Simulation summary

Q: What does DFT-PBEsol give for Nb$_2$TaVO$_8$ in Cmm2 (remark: not the ground state)?
A: The ρ is 6.683 g cm⁻³, the mean nearest-neighbour distance is 1.996 angstrom, the unit-cell parameter a is 6.729 angstrom, the b is 6.791 angstrom, the lattice parameter c is 5.935 angstrom and the mean bond length between the Ta site and its 6 nearest neighbours is 2.013 angstrom.

Q: What does DFT-PBE give for RuNiGeSi in P2$_1$/m?
A: The ρ is 7.855 g cm⁻³, the mean nearest-neighbour distance is 2.388 angstrom, the unit-cell parameter a is 5.599 angstrom, the b is 3.096 angstrom, the lattice parameter c is 6.355 angstrom and the angle between the a and c axes of the conventional cell is 90.87 °.

Task: estimate the DFT (LDA) result for Ba$_3$VO$_5$ in I4/mcm.
Answer: ρ 6.168 g cm⁻³, mean nearest-neighbour distance 2.168 angstrom, lattice parameter c 11.61 angstrom and mean bond length between the V site and its 4 nearest neighbours 1.758 angstrom

Q: What does PBE+D3(BJ) give for LiBiBr4 in C2/m?
A: The ρ is 4.997 g cm⁻³, the mean nearest-neighbour distance is 2.780 angstrom, the unit-cell parameter a is 12.84 angstrom, the b is 4.048 angstrom, the lattice parameter c is 6.931 angstrom and the angle between the a and c axes of the conventional cell is 98.84 °.

Task: estimate the DFT-PBE result for Mg2HfTiO6 in Pmm2.
Answer: ρ 4.537 g cm⁻³, mean nearest-neighbour distance 1.930 angstrom, unit-cell parameter a 3.830 angstrom, b 7.613 angstrom, lattice parameter c 4.656 angstrom and mean bond length between the Mg site and its 4 nearest neighbours 2.088 angstrom

Task: estimate the DFT-PBEsol result for LuAgTa$_4$O$_{12}$ in P-1.
Answer: ρ 8.234 g cm⁻³, mean nearest-neighbour distance 1.914 angstrom, unit-cell parameter a 5.330 angstrom, b 6.941 angstrom, lattice parameter c 7.595 angstrom and mean bond length between the Ta site and its 5 nearest neighbours 1.969 angstrom

Task: estimate the DFT-PBE result for HgZrNSb in P3m1.
Answer: ρ 6.590 g cm⁻³, mean nearest-neighbour distance 2.302 angstrom and unit-cell parameter a 4.610 angstrom

Q: What does DFT-PBE give for CdHgSSe in Pmm2?
A: The ρ is 6.230 g cm⁻³, the mean nearest-neighbour distance is 2.611 angstrom, the unit-cell parameter a is 4.307 angstrom, the b is 4.313 angstrom, the lattice parameter c is 6.084 angstrom and the mean bond length between the Hg site and its 4 nearest neighbours is 2.650 angstrom.